## SbPO3F2 in P1
r2SCAN+D4 results
net magnetic moment μ: 0.00 μB/atom

## NaMoO₃ in #2
r2SCAN+U results
net magnetic moment μ: 0.00 μB/atom

## Sr₃NiH₂O₃ in #123
DFT-r2SCAN results
net magnetic moment μ: 0.00 μB/atom

## UTi₂N₂ in #164
DFT-r2SCAN results
net magnetic moment μ: 0.08 μB/atom

## Sn₃ICl₅ in #38
optB86b-vdW results
net magnetic moment μ: 0.00 μB/atom

## MnVO₂ in #166
r2SCAN+U results
net magnetic moment μ: 0.00 μB/atom

## WMoO₆ in #14
DFT-r2SCAN results
net magnetic moment μ: 0.00 μB/atom

## Ca₂YNbO₆ in #4
r2SCANh results
net magnetic moment μ: 0.00 μB/atom

## SrMnO₂ in #10
r2SCAN+U results
net magnetic moment μ: 0.00 μB/atom

## TaNiAl in #62
DFT-r2SCAN results
net magnetic moment μ: 0.00 μB/atom

## SmMgCu in #189
DFT-r2SCAN results
remark: 4f moments left out
net magnetic moment μ: 0.00 μB/atom

## Ba₂BiOsO₆ in #148
DFT-r2SCAN results
net magnetic moment μ: 0.00 μB/atom